Task: estimate the harmonic transition-state theory on optB88-vdW//rev-vdW-DF2 result for N2H4* + Br* → NH2NH* + HBr* on Mo(110) (5.3 Br/nm² precoverage) (in-plane cell area 1.12 nm²) (remark: the same calculation in rev-vdW-DF2 missed its lab check on clean surfaces' barriers; the layer rearranges into a higher form than its reference, and a lower one may exist).
Answer: common logarithm of the rate constant of the back reaction in s⁻¹ per site, at 300 °C and unit coverages 6.6